Computed values

rev-vdW-DF2 predicts that an antiparallel bilayer of CdI2-type ZnCl2 on HfS2 sliding from AbC AcB to AbC BaC stacking (site order bottom to top, uppercase = anion, coherently strained layers) (remark: not checked against measurements; this method probably binds layers somewhat too strongly) has an interlayer binding energy in AbC AcB stacking of 15.35 meV/Å², an energy barrier for layer sliding, leaving AbC AcB stacking of 15.06 meV per unit cell, an area-normalised sliding barrier from the AbC AcB stacking of 1.349 meV/Å² and an energy barrier for layer sliding, leaving AbC BaC stacking of 7.16 meV per unit cell.
LC-ωPBE-D3(BJ)/SMD//B3LYP-D4 predicts that the rupture of the Sc–O linkage of Sc(OH)2(H2O)–OSi(OH)3 (a molecular model of scandium silicate) on reaction with HCl in water (3 more waters included explicitly, 1 mol dm⁻³ etchant with its components already associated, metal first takes up the new ligand) (remark: this method missed its lab check; the change with temperature is unreliable; the metal has fewer neighbors than in many solids, so may react far more easily than its film; the metal may hold too few waters; ωB97M-V's barriers on metals are below measured ones; forms with a further bridge, which can be much lower, were left out) has a decadic logarithm of the Eyring–Polanyi rate per bond in s⁻¹ at 80 °C with the pre-formed etchant complex at 1 mol dm⁻³ of 4.7.
optB86b-vdW on r2SCAN geometries gives Mg migration by the vacancy mechanism in Ni2Al3 in P-3m1 (starting from Mg on Ni's site and a vacancy of Ni, whose lowest pair has Mg moved to Al's site) (remark: the same calculation in r2SCAN missed its lab check; an upper bound) an extrinsic diffusion activation energy (fixed vacancy concentration) of 1.79 eV.
DFT (PBEsol) predicts that the band of the antisymmetric Mg-F stretch of F bonded to three Mg (mixed with the Mg-F stretch of F bonded to three Mg; motion of the slab's own bonds; 15 modes per cell) on fluorinated MgO(111), with 13.1 bridging F per nm² (supercell cross-section 0.9 nm²) (remark: not checked against measurements; rough, from few k-points) has an infrared intensity per cell, sum of the two in-plane polarizations of 5000 km/mol.
rev-vdW-DF2 + harmonic transition-state theory predicts that N migration toward the Sc-terminated (010) face of ScSi from below (b > a > c, N adlayer at 5.2 atoms nm⁻², 3 per cell, its weakest-bound atom from the most stable site 2.15–4.3 Å deep to the most stable site no deeper than 2.15 Å, other adatoms left on the surface) (remark: not checked against measurements) has a log₁₀(k/s⁻¹) at 200 °C of -0.5, a log₁₀(k/s⁻¹) at 300 °C of 1.8 and a log₁₀(k/s⁻¹) at 400 °C of 3.4.
DFT (PBEsol) gives antimony diffusing interstitially in hafnium orthosilicate in #141 (path: the lowest for long-range travel along one line, charge +3) (remark: a rival form or path lies close; not checked against measurements) a migration volume (positive if pressure raises the barrier) of -3.1 Å^3, a biaxial strain sensitivity of the activation energy for migration, (001) plane, tension positive of 35 meV/% and a strain sensitivity of the diffusion (migration) barrier, ∂Em/∂ε, uniaxial stress along [100], tension positive of 16 meV/%.
r2SCAN with a full core hole gives an O atom (neighbours Ga at 1.85 Å (which has 4 O), Ga at 1.90 Å (5 O), In at 2.13 Å (6 O)) in amorphous In-Ga mixed oxide with a molar In-to-Ga ratio of 1:2 (defect-free, melt-quenched sample 6, broadened by 1 eV, energy scale aligned to the experimental peak of ZnO) (remark: such values missed their lab check; a learned potential made the glass) an O K-edge absorption onset at a cross section of 0.25 Mb of 532.46 eV, an intensity-weighted mean energy of the O K-edge absorption (528–548 eV) of 538.67 eV, an O K-edge XAS peak position (1st of 3 peaks) of 534.4 eV, an energy of the 2nd of 3 maxima in the oxygen K-edge X-ray absorption spectrum of 538.8 eV and an energy of the 3rd of 3 absorption maxima at the oxygen K edge of 541.3 eV.
r2SCAN ΔSCF on r2SCAN+rVV10 geometries predicts that a surface O atom (bonded to Hf, and to C of the adsorbate; 0.6 Å above the adsorbate-free surface's top heavy atom) beside intact adsorbed Cr(CO)6 on hydroxylated monoclinic HfO2(-111) surface (2.3 terminal OH/nm², 2.3 bridging OH/nm²) (θ = 0.76 nm⁻²) (remark: its lab check passed, but had no case like this; a bond of the surface opens) has an O 1s core-level shift excluding final-state screening, relative to the same line of the substrate of 0.81 eV.